Simulation summary

| compound | system | functional | remark | result |
|---|---|---|---|---|
| Ge on Ga's site with added H near the interface of Si3N4 on the polar faces of GaN | distance from interface 1 3.2 Å, within GaN, (0001) Ga-face in contact with Si3N4 | DFT-r2SCAN | one site in one model; a metastable level in HSE06; the passivant doesn't stay bonded at the defect; its depth differs with its charge; the same calculation in HSE06 missed its lab check | transition level above valence band of GaN (+2/+1) 1.91 eV; transition level above valence band of GaN (+1/0) 1.94 eV |
| oxygen-vacancy–fluorine complex near the interface of SiO2-capped polar GaN | interface 1, GaN (0001) (Ga face)/amorphous SiO2, d = 1.2 Å into the SiO2 | HISS | one site in one model; includes a wider rearrangement of the stack; the same calculation in HSE06 missed its lab check | transition level above valence band of GaN (+1/-1) 3.53 eV |